Calculated properties

formula  space group  system  theory  remark  result  lab value
C8H6S2  P21/c  -  r2SCAN+D4  doubtful  reciprocal of the direction-averaged inverse hole effective mass 4.162 m_e  -
C13H10N4O5  C2  biaxial ε∥ = -3%, (010) plane  HISS  doubtful  reciprocal of the direction-averaged inverse hole effective mass 3.028 m_e  -
C4H5N3O2  P1  -2% [010] uniaxial strain  r2SCAN+D3(BJ)  doubtful: it relaxed to a cell whose proportions differ from the given one's by over 8%  reciprocal of the direction-averaged inverse hole effective mass 1.796 m_e; E(ε) − E(0) 0.461 meV/atom; axial stress under uniaxial loading (tensile positive) -0.867 GPa  -
SrTiN2O8  C2/c  -  r2SCAN meta-GGA  -  reciprocal of the direction-averaged inverse hole effective mass 1.618 m_e  -
ZnAc2O4  I4/mmm  biaxial ε∥ = -0.5%, (001) plane  DFT (PBEsol)  -  reciprocal of the direction-averaged inverse hole effective mass 0.678 m_e; E(ε) − E(0) 0.654 meV/atom; average of the two in-plane principal stresses (tension taken as positive) -1.269 GPa  -
Bi2S2Te  R3m  -  r2SCAN+D3(BJ)  -  reciprocal of the direction-averaged inverse hole effective mass 0.681 m_e  -
BeCu2I4  I-42m  -  GFN1-xTB (tight binding)  -  reciprocal of the direction-averaged inverse hole effective mass 0.878 m_e; Hill shear modulus 14.29 GPa; E_Hill 36.29 GPa; elastic stiffness coefficient c11 36.00 GPa; elastic stiffness coefficient c12 17.19 GPa  -
Pb6Cd4Se4TeS5  Pm  -  DFT (PBEsol)  doubtful: the gap is so narrow that the bands may be inverted  reciprocal of the direction-averaged inverse hole effective mass 0.253 m_e  -
CdSiP2  I-42d  -0.8% uniaxial strain along [110]  mTASK  -  reciprocal of the direction-averaged inverse hole effective mass 0.356 m_e  unstrained CdSiP2 (chalcopyrite, I-42d): hole mass = 0.7 m_e
Ba2Pd2SeS3  C2  -  HLE16  doubtful  reciprocal of the direction-averaged inverse hole effective mass 2.112 m_e  -
C5FeO5  C2/c  biaxial ε∥ = -1.2%, (100) plane  r2SCAN+rVV10  doubtful  reciprocal of the direction-averaged inverse hole effective mass 5.883 m_e  -
Cs4Se2TeS3  Cc  P1 configuration, 62% heteroatomic pairs  AM05  -  reciprocal of the direction-averaged inverse hole effective mass 3.118 m_e  -
LaLuAl2O6  R32  -  r2SCAN meta-GGA  doubtful  reciprocal of the direction-averaged inverse hole effective mass 0.982 m_e  -
Rb2PbSe2O8  R-3m  -  WC  -  reciprocal of the direction-averaged inverse hole effective mass 2.754 m_e  -
Ba2AgSbO6  I4/m  +1.2% [001] uniaxial strain  revTPSS  doubtful  reciprocal of the direction-averaged inverse hole effective mass 2.046 m_e  -
CdAs2  Pna21  -  r2SCAN meta-GGA  doubtful  reciprocal of the direction-averaged inverse hole effective mass 0.607 m_e  CdAs2 (tetragonal, I4122): hole mass = 0.094 m_e (single crystal, longitudinal, cyclotron resonance)
C2H4N2Te2  P21/c  -  HSE06+D3  doubtful  reciprocal of the direction-averaged inverse hole effective mass 1.069 m_e  -
ZrSn2S6  P-3m1  -  r2SCAN+D3(BJ)  -  reciprocal of the direction-averaged inverse hole effective mass 1.003 m_e; Hill shear modulus 24.08 GPa; E_Hill 59.32 GPa; elastic stiffness coefficient c11 138.6 GPa; elastic stiffness coefficient c12 33.59 GPa  -
RaSiCl6  R-3  -  r2SCAN meta-GGA  doubtful  reciprocal of the direction-averaged inverse hole effective mass 2.815 m_e  -
MgCdZn2O4  Pm  -  r2SCAN meta-GGA  -  reciprocal of the direction-averaged inverse hole effective mass 0.718 m_e  -
Ba2LaTaO6  R-3  +1.5% uniaxial strain along [1-100], other dimensions held  r2SCAN meta-GGA  doubtful  reciprocal of the direction-averaged inverse hole effective mass 1.859 m_e  -
TlNbO4  P2/c  -  r2SCAN meta-GGA  doubtful  reciprocal of the direction-averaged inverse hole effective mass 1.395 m_e  -
NaCdCl3  R-3  at the lattice parameters of NaCdBr3  HLE17  doubtful  reciprocal of the direction-averaged inverse hole effective mass 4.240 m_e  -
CClN  Imm2  -  EV93  -  reciprocal of the direction-averaged inverse hole effective mass 1.875 m_e  -
C12H12N2Te2  P-1  +2.4% [001] uniaxial strain  rVV10  -  reciprocal of the direction-averaged inverse hole effective mass 1.116 m_e; E(ε) − E(0) 0.177 meV/atom; axial stress under uniaxial loading (tensile positive) 0.213 GPa  -
AlTiTaO6  P42nm  -  r2SCAN meta-GGA  -  reciprocal of the direction-averaged inverse hole effective mass 1.877 m_e  -
ScVCr2O6  R3  -  MS-PBEl  not the ground state; doubtful  reciprocal of the direction-averaged inverse hole effective mass 7.202 m_e  -
orthorhombic KAlO2  -  biaxial ε∥ = -1.6%, (001) plane  DFT (PBEsol)  doubtful  reciprocal of the direction-averaged inverse hole effective mass 3.316 m_e  -
scheelite-type LuVO4  I41/a  biaxially strained by -3.6% in the (110) plane, cell otherwise fixed  r2SCAN meta-GGA  doubtful  reciprocal of the direction-averaged inverse hole effective mass 1.807 m_e  -
CsSnH  P21/m  -  r2SCAN meta-GGA  -  reciprocal of the direction-averaged inverse hole effective mass 1.397 m_e; Hill shear modulus 5.33 GPa; E_Hill 13.98 GPa; Poisson's ratio (Hill) 0.312; speed of sound (longitudinal, polycrystalline) 2.182 km s⁻¹  -
C26H8I2F14N2O4  P-1  -  HISS+SOC  doubtful  reciprocal of the direction-averaged inverse hole effective mass 4.735 m_e  -
baddeleyite-type HfO2  -  under +1.5% shear between [010] and [001]  DFT (PBEsol)  doubtful  reciprocal of the direction-averaged inverse hole effective mass 2.625 m_e  -